low-cristobalite SiO₂(101) (single-silanol coverage: 4.9 nm⁻²), band of the Si-O stretch of OH bonded to Si (mixed with the motion of the slab's own bonds; the higher in wavenumber of 2 such; one mode per cell) at the reacting site before the step O-MoCl4* + H2O → O-MoCl3(OH)* + HCl (earlier: MoCl5 binds at O-H and loses Cl as HCl), 1.6 nm² cell by PBEsol (remark: not checked against measurements) -> infrared intensity (per cell, field normal to the surface) 9.0 km/mol
(0001)-oriented β-Si₃N₄ with 6.0 NH₂ and 6.0 NH surface species per nm², band of the symmetric N-C stretch of CH3 bonded to N (2 modes per cell) at the reacting site after the step N-H* + HfCp(NMe2)3 → N-Hf(C5H5)(NMe2)2* + HNMe2, 1.5 nm² cell by r2SCAN+rVV10 (remark: not checked against measurements; the product may have lower forms) -> infrared intensity (per cell, field normal to the surface) 10 km/mol